Crystal & Case & Functional & Tensile surface stress τ averaged over in-plane directions [N/m] \\
\hline
B1 common salt & (100) facet, NaCl termination above NaCl & r²SCAN & 0.5 \\